First-principles data

## TiZr3Si4O16 (C2, #5)
LAK results
remark: doubtful: it includes the strain energy of another functional's geometry
ZrSiO4–TiSiO4 mixing energy (I41/a endmembers as reference): 13.46 meV/atom